Computed values

SrPb₅Se₆ [C2/m] by r2SCAN => ΔH_f -1.0 eV atom⁻¹
LuAg₄ [I4/m] by HSE06 => theoretical VBM–CBM gap 0.0 eV